Calculated properties

[LAK on r2SCAN geometries] 3.0×10²¹ cm⁻³ Te-doped SiC (polytype 4H, P63mc, C-site dopant fraction 6.25%), periodically repeated neutral dopants, h site coordinated by 4 Si, r2SCAN lattice constants of the pristine host, site symmetry 3m, no SOC (remark: not checked against measurements; another form is close in energy, and other methods may prefer it; the valence band edge is ill-defined): doping shift ΔEv of the lowest-energy component of the split VB edge = -0.432 eV, SW of the lowest VBM sublevel = 58 %, valence band edge shift due to doping (second split component from the bottom) = 1.164 eV, VBM spectral weight (second split component from the bottom) = 34 %
[r²SCAN] β-Ga2O3 (C2/m) with H on 1.11% of the O sites (6.3×10²⁰ cm⁻³), periodic array of neutral dopants, site beside 3 Ga (1 of them tetrahedral), at the undoped r2SCAN lattice, site symmetry m, no spin-orbit coupling (remark: not checked against measurements; another form is close in energy, and other methods may prefer it): doping shift ΔEv of the lowest-energy component of the split VB edge = -0.173 eV, SW of the lowest VBM sublevel = 7 %, valence band edge shift due to doping (second split component from the bottom) = -0.007 eV, VBM spectral weight (second split component from the bottom) = 88 %
[TASK on r2SCAN geometries] P6_3mc ZnO with a substitutional Al_Zn concentration of 5.9×10²⁰ cm⁻³ (1.39% of Zn sites), periodic dopants in charge state q = 0, undoped lattice parameters from r2SCAN, w/o SOC (remark: not checked against measurements): doping shift ΔEv of the lowest-energy component of the split VB edge = -0.288 eV, SW of the lowest VBM sublevel = 12 %, valence band edge shift due to doping (second split component from the bottom) = 0.012 eV, VBM spectral weight (second split component from the bottom) = 83 %
[r²SCAN] P6_3mc ZnO with a substitutional Hf_Zn concentration of 5.9×10²⁰ cm⁻³ (1.39% of Zn sites), periodic dopants in charge state q = 0, undoped lattice parameters from r2SCAN, w/o SOC (remark: not checked against measurements): doping shift ΔEv of the lowest-energy component of the split VB edge = -0.298 eV, SW of the lowest VBM sublevel = 17 %, valence band edge shift due to doping (second split component from the bottom) = 0.055 eV, VBM spectral weight (second split component from the bottom) = 75 %
[TASK on r2SCAN geometries] 3C-SiC (F-43m) with Ge on 6.25% of the C sites (3.0×10²¹ cm⁻³), periodic array of neutral dopants, at the undoped r2SCAN lattice, no spin-orbit coupling (remark: not checked against measurements): doping shift ΔEv of the lowest-energy component of the split VB edge = -0.698 eV, SW of the lowest VBM sublevel = 40 %, valence band edge shift due to doping (second split component from the bottom) = 0.721 eV, VBM spectral weight (second split component from the bottom) = 56 %
[TASK on r2SCAN+rVV10 geometries] 2H-MoSe₂:N (P63/mmc, 6.25% Se-site substitution, [N] = 2.0×10²¹ cm⁻³), bulk layered material, ordered neutral dopants, lattice constants fixed at pristine r2SCAN+rVV10 values, SOC neglected (remark: not checked against measurements; its carriers are neither clearly free nor bound; the valence band edge is ill-defined): doping shift ΔEv of the lowest-energy component of the split VB edge = -0.348 eV, SW of the lowest VBM sublevel = 58 %, valence band edge shift due to doping (second split component from the bottom) = 1.131 eV, VBM spectral weight (second split component from the bottom) = 29 %
[LAK on r2SCAN geometries] 4H-SiC (space group P6₃mc) with 1.56% of the C atoms replaced by Sn (7.6×10²⁰ cm⁻³), periodically repeated neutral dopants, h site coordinated by 4 Si, r2SCAN lattice constants of the pristine host, site symmetry 3m, no SOC (remark: not checked against measurements; another form is close in energy, and other methods may prefer it): doping shift ΔEv of the lowest-energy component of the split VB edge = -0.140 eV, SW of the lowest VBM sublevel = 80 %, valence band edge shift due to doping (second split component from the bottom) = 1.024 eV, VBM spectral weight (second split component from the bottom) = 15 %
[LAK on r2SCAN geometries] 1.0×10²¹ cm⁻³ Sb-doped SiC (polytype 4H, P63mc, C-site dopant fraction 2.08%), periodically repeated neutral dopants, h site coordinated by 4 Si, r2SCAN lattice constants of the pristine host, site symmetry 3m, no SOC (remark: not checked against measurements; another form is close in energy, and other methods may prefer it): doping shift ΔEv of the lowest-energy component of the split VB edge = -0.345 eV, SW of the lowest VBM sublevel = 35 %, valence band edge shift due to doping (second split component from the bottom) = 0.289 eV, VBM spectral weight (second split component from the bottom) = 59 %
[TASK on r2SCAN geometries] 1.0×10²¹ cm⁻³ Te-doped SiC (polytype 4H, P63mc, C-site dopant fraction 2.08%), periodic array of neutral dopants, site beside 4 Si (hexagonal), at the undoped r2SCAN lattice, site symmetry m, no spin-orbit coupling (remark: not checked against measurements; another form is close in energy, and other methods may prefer it): doping shift ΔEv of the lowest-energy component of the split VB edge = -0.411 eV, SW of the lowest VBM sublevel = 12 %, valence band edge shift due to doping (second split component from the bottom) = 0.056 eV, VBM spectral weight (second split component from the bottom) = 45 %, shift on doping of the third-lowest level into which the valence band edge splits = 0.205 eV, spectral weight of the third-lowest level into which the valence band edge splits = 33 %
[r²SCAN] Cd-substituted GaN (P63mc, Ga-site dopant fraction 6.25%, dopant concentration 2.7×10²¹ cm⁻³), periodic dopants in charge state q = 0, undoped lattice parameters from r2SCAN, w/o SOC (remark: not checked against measurements; its carriers are neither clearly free nor bound; the valence band edge is ill-defined): dopant-induced shift ΔE of the lowest-lying sublevel of the minority-spin valence-band edge = -0.175 eV, spectral weight of the lowest-energy component of the split valence band maximum in the minority-spin channel = 55 %, doping-induced valence-band-edge shift ΔEv for the second-lowest split component (minority spin) = 0.624 eV, spectral weight of the second-lowest-energy component of the split valence band maximum in the minority-spin channel = 37 %
[LAK on r2SCAN geometries] InGaZnO4 (R3m) with Si on 25% of the Zn sites (3.1×10²¹ cm⁻³), crystal with Ga and Zn in separate layers, periodic array of neutral dopants, at the undoped r2SCAN lattice, no spin-orbit coupling (remark: not checked against measurements; the valence band edge is ill-defined): doping shift ΔEv of the lowest-energy component of the split VB edge = -1.181 eV, SW of the lowest VBM sublevel = 18 %, valence band edge shift due to doping (second split component from the bottom) = -0.419 eV, VBM spectral weight (second split component from the bottom) = 28 %
[LAK on r2SCAN geometries] Bi-substituted InP (F-43m, 1.56% Bi occupancy on the P site, 3.1×10²⁰ cm⁻³), ordered neutral dopants, r2SCAN+rVV10 lattice parameters of the pristine host, spin-orbit coupling neglected (remark: not checked against measurements): doping shift ΔEv of the lowest-energy component of the split VB edge = -0.240 eV, SW of the lowest VBM sublevel = 22 %, valence band edge shift due to doping (second split component from the bottom) = 0.110 eV, VBM spectral weight (second split component from the bottom) = 76 %